Calculated properties

At the HSE level, a sulfur atom occupying a selenium lattice site in Y₆P₃TeSe₂ (space group P1̄) (sublattice concentration 1/6) (remark: doubtful: it includes the strain energy of another functional's geometry) shows an energy of substitution of -0.2 eV. At the r²SCAN level, a silicon atom occupying a boron lattice site (site 2 of 4) in B₃P₂As (space group Pmm2) (sublattice concentration 1/12) shows an energy of substitution of 2.3 eV.